Mg-In-Al compound Mg3In4Al (space group I4/mmm, no. 139) | r2SCAN meta-GGA | imaginary part of the interband dielectric function at 3 eV 5.6 | imaginary part of the interband dielectric function at 5 eV 1.0
TbS2 (space group P4/nmm) | r2SCAN meta-GGA | reflection dip wavelength λ_dip 450 nm | reflectivity at the dip 13 %